* the gas-phase dissociation GeCl3(OSiH3) → GeCl2(OSiH3) + Cl: r2SCAN-D4//ωB97X-D3(BJ) (remark: not checked against measurements) ΔE_diss(0 K) 3.79 eV
* cleavage of the GaCl2–AsH3 bond in gas-phase GaCl2(AsH3): r2SCAN-D4//ωB97X-D3(BJ) (remark: not checked against measurements) ΔE_diss(0 K) 0.39 eV
* gas-phase dissociation GeMe(OH) → GeMe + OH: PBE0-D3(BJ)//ωB97X-D3(BJ) (remark: not checked against measurements) ΔE_diss(0 K) 4.27 eV
* gas-phase dissociation InMe2(iBu) → InMe2 + iBu: r2SCAN-D4//ωB97X-D3(BJ) (remark: not checked against measurements) ΔE_diss(0 K) 2.28 eV